GaAl3As3Bi(11-20) surface (R3m, #160), 10.3 Å thick film by HSE06 => ionization energy 5.0 eV
NiSi2 (Fm-3m), (111) surface, 18.7 Å film by PBEsol => mean density of states in a window of roughly ±0.2 eV centred on EF 0.310 states/eV per atom